{"compound": "AlB2As3", "space_group": "I-4m2", "method": "SCAN0", "theoretical E_gap [eV]": 2.1}
{"compound": "MgCd3SSe3", "space_group": "R3m", "system": "-1% biaxial strain in the (0001) plane", "method": "r2SCAN+rVV10", "theoretical E_gap [eV]": 1.3}
{"compound": "TiNbRu3Ga", "space_group": "Amm2", "system": "under uniaxial strain of -1.5% in the [001] direction", "method": "GGA-PBEsol", "theoretical E_gap [eV]": 0.0}
{"compound": "ordered Si0.5Ge0.125Sn0.375", "space_group": "Cmm2", "system": "ε_biax = +4.5% in the (001) plane, all other strains zero", "method": "WC+SOC", "theoretical E_gap [eV]": 0.0}